rearranged amorphous Al2O3 with F, one impact of a neutral 50 eV Ar atom, incidence normal to the surface, impact site 0.1 Å from the uppermost Al atom, passing 0.84 Å from F sitting 1.3 Å above the top and 0.10 Å from Al sitting at the top, target at 0 K; r²SCAN molecular dynamics (remark: one trajectory, not a mean; a learned potential made the glass); greatest depth of the Ar (below the host's highest atom, negative above it): -0.92 Å; closest approach of the projectile to any Al atom: 1.54 Å; closest approach of the projectile to any F atom: 1.47 Å; closest approach of the projectile to any O atom: 1.88 Å; greatest recoil energy of any of the slab's Al atoms: 11.52 eV; greatest recoil energy of any of the slab's O atoms: 4.23 eV
gaseous Ru(OH)F5; PW6B95-D3(BJ)//ωB97X-D3(BJ) (remark: the singlet is spin-contaminated, so the true gap may be twice this; spin-contaminated); energy of the singlet relative to the triplet: 23.2 kJ/mol
the reaction MoOCl4* + H* → MoOCl3* + HCl* on Si-terminated tetragonal MoSi2(112) precovered with 7.3 H per nm², 1.24 nm² cell; RPBE//rev-vdW-DF2 (remark: the layer rearranges into a higher form than its reference, and a lower one may exist; the surface itself rearranges; the barrier may be too low, as DFT didn't follow the whole path; DFT didn't follow the whole path; further bonds break past the saddle); activation barrier from the separately adsorbed reactants: 2.06 eV
unsupported (010) nanosheet comprising 2 cationic layers of orthorhombic Pca21-ZrO2, polar axis [001], F-substituted surfaces, 2 O per 27 Å² on each face exchanged for 2 F apiece; r²SCAN+rVV10 (remark: not checked against measurements; it may have no barrier to the lower form; only metastable); spacing between cation layers 1 and 2 (counted from the surface, mean of both faces): 2.362 Å
B_Ta in a-Ta39Al14N47, average over sites; r²SCAN (remark: not checked against measurements; a learned potential made the glass; only 1 site gave a value; sites were chosen for an easy hop of the host's atom); binding energy to a neighbouring Ta vacancy (positive if they attract): -0.44 eV; activation energy of the vacancy hop relative to Ta's own (barrier difference less binding): -0.11 eV
a-In2O3, O atom (neighbours In at 2.15 Å (which has 6 O), In at 2.20 Å (5 O), In at 2.25 Å (6 O), In at 2.28 Å (6 O)), undefected host, quenched structure no. 6; HSE06 ΔSCF on r²SCAN geometries (remark: not checked against measurements; a learned potential made the glass); core-level O 1s binding-energy shift (relative to its element's mean in the defect-free film): 0.10 eV
In-Zn-O in the amorphous phase (In:Zn at. ratio 2:1), O atom (neighbours Zn at 2.03 Å (which has 4 O), In at 2.14 Å (5 O), In at 2.25 Å (6 O), In at 2.29 Å (6 O); 2.67 Å from the defect) at an O vacancy (charge 0; the missing O was bonded to 3 In and 1 Zn; nearest metals In at 1.7 Å, In at 2.2 Å, Zn at 2.3 Å, In at 2.7 Å and Zn at 3.4 Å); r²SCAN with a full core hole (remark: such values missed their lab check; a learned potential made the glass; it may ionize in a larger cell); shift of the onset of the O K-edge absorption (relative to the same atom without the defect): 0.02 eV; shift of the centroid of the O K-edge absorption (relative to the same atom without the defect): -0.30 eV
reaction AlH(CH3)2* → AlH(CH3)* + CH3* on Al/Sc-terminated Al3Sc(111) precovered with 2.5 (MeCp) per nm², slab cell with a surface area of 2.03 nm²; optB88-vdW//rev-vdW-DF2 (remark: the same calculation in rev-vdW-DF2 missed its lab check on clean surfaces' barriers; the surface itself rearranges; may include a further rebuilding of the surface); reverse activation barrier from the separately adsorbed products: 0.70 eV; energy of the transition state relative to the gas-phase reactant: -0.72 eV
borosilicate glass (4 B : 15 Si) with a single Rh interstitial, q = +3, EF = Eg/2 above the VBM, average of the lowest-energy sites of all cells; r²SCAN (remark: not checked against measurements; the glass is a bond-switching model); solution energy (against bulk Rh): 11.09 eV; solution energy (against a free Rh atom): 5.68 eV
gas-phase formation of Pt(CH3CH2O)Cl(CO)2 and HCl from PtCl2(CO)2 and CH3CH2OH by protonolysis; transition-state theory with Eckart tunneling on ωB97M-V//ωB97X-D3(BJ) (remark: this method missed its lab check on rates); log10 of the rate constant in cm³ molecule⁻¹ s⁻¹ (100 °C, high-pressure limit): -26.8; log10 of the rate constant in cm³ molecule⁻¹ s⁻¹ (200 °C, high-pressure limit): -24.3; log10 of the rate constant in cm³ molecule⁻¹ s⁻¹ (300 °C, high-pressure limit): -22.7; log10 of the rate constant in cm³ molecule⁻¹ s⁻¹ (400 °C, high-pressure limit): -21.5
amorphous multicomponent oxide with In, Ga and Zn cations in a mole ratio of 2:1:3, Zn atom (bonded to 4 O; to 5 O without the defect; 2.17 Å from the defect) at an O vacancy with one H 3.7 Å away (charge +1; as H on metal; the missing O was bonded to 3 In and 2 Zn; the metals nearest to the vacant site are Zn at 2.2 Å, In at 2.2 Å, In at 2.3 Å, In at 2.5 Å and Zn at 2.5 Å); r²SCAN (remark: such values missed their lab check; a learned potential made the glass); quadrupole coupling C_Q of ⁶⁷Zn: 38.4 MHz; field-gradient asymmetry η: 0.34
fluorinated monoclinic HfO2(-111), with 18.3 F per nm², C atom (bonded to 3 H and C; one of 2 alike) of intact adsorbed iPrOH, coverage 0.76 per nm²; PBEsol ΔSCF on r²SCAN+rVV10 geometries (remark: not checked against measurements; the surface is metastable, as it has a lower form; a bond of the surface opens); core-level C 1s binding-energy shift (relative to C bonded to 3 H and C in gaseous iPrOH, a mean over 2 such atoms): 0.32 eV